Simulation summary

Compound	Space group	System	Functional	Result
tantalum cobalt aluminum boride (Ta2Co5AlB2)	P4/mbm	-	r²SCAN	bare plasma frequency ω_pl 2.48 eV; RMS Fermi velocity 2.29 ×10⁵ m/s; interconnect figure of merit ρλ 20.6 ×10⁻¹⁶ Ω m²; minimum plasma frequency 1.67 eV; maximum plasma frequency 3.60 eV; ρλ product along the best axis 11.0 ×10⁻¹⁶ Ω m²
sodium magnesium platinum oxide (Na2MgPt2O6)	C2/m	-	r²SCAN	mean Bader effective charge Q_B of Na 0.88 e; mean Bader effective charge Q_B of Mg 1.75 e; mean Bader effective charge Q_B of Pt 1.53 e; mean Bader effective charge Q_B of O -1.09 e
MnGdGe2O7	Cmme	155Gd nuclear gamma resonance (NGR) spectrum	r²SCAN	isomer shift δ at the Gd site referred to a source embedded in SmPd3 0.55 mm/s; quadrupolar coupling constant at the Gd nucleus 7.84 mm/s; principal EFG component V_zz at the Gd site 17.8 ×10²¹ V/m²; η_Q(Gd) 0.57
rhodium platinum antimonide (Rh2Pt4Sb)	C2/m	-	r²SCAN	average volume per atom 15 Å^3/atom
europium gallium iodide (Eu2GaI)	P21/m	-	r2SCAN+rVV10	worst-axis ρ_0λ 721 ×10⁻¹⁶ Ω m²
CuZnAl	Pnma	-	r²SCAN	worst-axis ρ_0λ 12.8 ×10⁻¹⁶ Ω m²
lanthanum copper aluminum silicide (LaCu2AlSi)	P4/nmm	-	r²SCAN	B_0 102 GPa
rubidium yttrium telluride (RbYTe4)	P4/nbm	-	r2SCAN+rVV10	E above hull 0.0 meV atom⁻¹; atomisation energy per atom 3.64 eV per atom; theoretical density 5.41 g/cm^3; spin-orbit-corrected formation energy per atom -1.105 eV per atom
rhodium diselenide	Pnma	-	r²SCAN	average atomic basin volume of rhodium from Bader analysis 15.6 Å³; average atomic basin volume of selenium from Bader analysis 21.7 Å³
rubidium uranium chloride (Rb2UCl5)	Pnma	-	HSE	maximum absolute local magnetic moment on U (atomic-sphere integration) 2.73 μB
potassium cerium indium chloride (K2CeInCl8)	P2/m	-	HSE	calculated VBM–CBM gap 3.8 eV
BaSeF6	R-3m	-	r2SCAN shifted to the HSE06 gap	ordinary refractive index at 589 nm 1.73; n_c(589 nm) 1.77
C13H14FNO6	P-1	-	r2SCAN+rVV10	C 2p orbital occupancy per atom 2.7; centroid of the occupied C 2p PDOS (E_VBM = 0) -4.54 eV; H 1s orbital occupancy per atom 0.7; centroid of the occupied H 1s PDOS (E_VBM = 0) -4.62 eV; O 2p orbital occupancy per atom 4.4; centroid of the occupied O 2p PDOS (E_VBM = 0) -3.49 eV
cesium potassium cerium bromide (CsK2CeBr8)	P2/m	-	r2SCAN+rVV10	450 nm reflectance 7 %; 550 nm reflectance 12 %; 633 nm reflectance 17 %; 650 nm reflectance 16 %
C8H8N8S2Zn	P-1	-	r2SCAN+rVV10	calculated VBM–CBM gap 3.9 eV
Ag2TeSe2S	Cmc21	-	r2SCAN+rVV10	centroid of the occupied Se 4p PDOS (E_VBM = 0) -2.75 eV; S 3p orbital occupancy per atom 4.7; centroid of the occupied S 3p PDOS (E_VBM = 0) -2.92 eV
RhPd14Sn intermetallic	Amm2	-	r²SCAN	Rh 4d orbital occupancy per atom 8.3; occupied Rh 4d band centre relative to E_F -2.38 eV; Pd 4d orbital occupancy per atom 9.3; occupied Pd 4d band centre relative to E_F -2.57 eV; Sn 5s orbital occupancy per atom 1.3; occupied Sn 5s band centre relative to E_F -8.32 eV
scandium(III) hydroxide	R-3	-	r²SCAN	slope of E_g versus pressure 28.2 meV/GPa; calculated V(dE_g/dV) -2.18 eV; calculated volume deformation potential of the minimum direct band gap -1.01 eV; bulk modulus of elasticity 77.2 GPa
sodium lead yttrium fluoride (NaPbYF6)	P42nm	-	r²SCAN	average volume per atom 17 Å^3/atom
silver chromium vanadium telluride (Ag2CrV2Te6)	C2/m	-	r2SCAN+rVV10	nearest-neighbour V–Te distance 2.71 Å; nearest-neighbour Ag–Te distance 2.72 Å; nearest-neighbour Cr–Te distance 2.74 Å
hafnium carbide (Hf8C5)	R-3m	-	r²SCAN	L* value 72; CIELAB a* -3; yellowness (b*) 6; C*_ab 7
TlS3Cl	P-1	-	r2SCAN+rVV10	NN S–S separation 2.06 Å; nearest-neighbour Tl–Cl distance 2.91 Å
americium zirconium titanium oxide (Am2ZrTiO6)	I4/m	-	r2SCAN+U	Am 6d orbital occupancy per atom 0.9; occupied Am 6d band centre relative to E_F -5.79 eV; Am 5f orbital occupancy per atom 6.8; occupied Am 5f band centre relative to E_F -0.39 eV; Zr 4d orbital occupancy per atom 1.8; occupied Zr 4d band centre relative to E_F -6.36 eV
Mg6RhAg2 intermetallic	P-3m1	-	r²SCAN	absorption cross section per unit volume of a small sphere in water from 400 to 700 nm 15 μm²/μm³; absorption cross section per unit volume of a small sphere in water from 700 to 1350 nm 4.6 μm²/μm³